Computed values

Q: What does r2SCAN give for Al2Co3Fe (space group P-3m1)?
A: The shear modulus is 117 GPa and the Young's modulus is 292 GPa.

Task: estimate the r2SCAN+rVV10 result for ThTe (space group I41md).
Answer: shear modulus 34 GPa and Young's modulus 90 GPa

Task: estimate the r2SCAN+rVV10 result for Na18Mg18RhSnBi16 (space group P4mm).
Answer: shear modulus 15 GPa and Young's modulus 37 GPa

Task: estimate the r2SCAN+rVV10 result for Cd3AsTe2 (space group Cmc2_1).
Answer: shear modulus 6 GPa and Young's modulus 16 GPa

Q: What does r2SCAN give for GaCoNb4 (space group P4/mcc)?
A: The shear modulus is 97 GPa and the Young's modulus is 249 GPa.

Task: estimate the r2SCAN result for Ta6Hf2KC4Se8 (space group P-3m1).
Answer: shear modulus 28 GPa and Young's modulus 71 GPa

Q: What does r2SCAN give for ordered BeGe0.5Si0.5N2 (space group I-4)?
A: The shear modulus is 170 GPa and the Young's modulus is 408 GPa.

Task: estimate the r2SCAN+rVV10 result for ordered Hg0.75Zn0.25Te (space group P-43m).
Answer: shear modulus 15 GPa and Young's modulus 41 GPa

Task: estimate the r2SCAN+D4 result for HfTe4 (space group P2_1/m).
Answer: shear modulus 16 GPa and Young's modulus 39 GPa

Task: estimate the r2SCAN+rVV10 result for SnZnF6 (space group Fm-3m).
Answer: shear modulus 35 GPa and Young's modulus 94 GPa

Q: What does r2SCAN give for Hf5S8 (space group R-3m)?
A: The shear modulus is 54 GPa and the Young's modulus is 132 GPa.

Q: What does r2SCAN give for Pt8Sb (space group P-3m1)?
A: The shear modulus is 43 GPa and the Young's modulus is 120 GPa.

Task: estimate the r2SCAN+U result for Mn3Si2O25P6 (space group P-31c).
Answer: shear modulus 59 GPa and Young's modulus 139 GPa

Task: estimate the r2SCAN result for Al4Ca7Ge6 (space group Cmmm).
Answer: shear modulus 38 GPa and Young's modulus 92 GPa

Task: estimate the r2SCAN+rVV10 result for β-HgS.
Answer: shear modulus 13 GPa and Young's modulus 36 GPa

Q: What does r2SCAN give for LiAg2VO4 (space group I-42m)?
A: The shear modulus is 20 GPa and the Young's modulus is 54 GPa.